* OH-terminated α-cristobalite SiO2(101) with 4.9 single Si-OH groups per nm², band of the Si-O stretch of OH bonded to Si (mixed with the motion of the slab's own bonds; the higher in wavenumber of 2 such; 3 modes per cell) at the reacting site after the step O-MoCl4* + BEt3 → O-MoEtCl3* + BEt2Cl (earlier: MoCl5 binds at O-H and loses Cl as HCl), 1.6 nm² supercell: PBEsol (remark: the product may have lower forms) average length of the bonds undergoing the stretching vibration 1.632 angstrom